Simulation summary

optPBE-vdW predicts that O incorporated on the N sublattice (site 5 of 5) in In₄GaN₅ in R3m (1 in 15) (remark: doubtful: it includes the strain energy of another functional's geometry) has a ΔE_sub of -2.5 eV. HSE06 hybrid DFT gives Al incorporated on the Tl sublattice in PdTl₂Br₂Cl₄ in I4/mmm (1 in 8) (remark: doubtful: it includes the strain energy of another functional's geometry) a ΔE_sub of -0.9 eV. r2SCAN meta-GGA predicts that Pb incorporated on the Ga sublattice (site 1 of 3) in Sr₂PtPd₃Ga₄ in P4̄m2 (1 in 16) has a ΔE_sub of 0.7 eV. mBEEF predicts that S incorporated on the As sublattice in InGa₃P₂As₂ in Amm2 (1 in 8) (remark: doubtful: it includes the strain energy of another functional's geometry) has a ΔE_sub of 0.5 eV.